Computed values

crystal & symmetry & case & method & remark & result \\
\hline
HfB2 & P6/mmm & dissolved Cr, rich limits set by the pure elements or spontaneous vacancies, ignoring other compounds & optB86b-vdW on r2SCAN geometries & the same calculation in r2SCAN missed its lab check; may not be converged with the cell's size; this route is in doubt & Hf-rich equilibrium activation enthalpy of diffusion via V_Hf, with its most stable site as the zero of energy 10.00 eV; activation energy for Hf-vacancy-mediated diffusion at equilibrium under B-rich conditions, referenced to the most stable site 6.87 eV \\
HfC & Fm-3m & dissolved Cr, rich limits set by the pure elements or spontaneous vacancies, ignoring other compounds & PBEsol on r2SCAN geometries & the same calculation in r2SCAN missed its lab check; this route is in doubt & Hf-rich equilibrium activation enthalpy of diffusion via V_Hf, with its most stable site as the zero of energy 11.98 eV; activation energy for Hf-vacancy-mediated diffusion at equilibrium under C-rich conditions, referenced to the most stable site 10.77 eV \\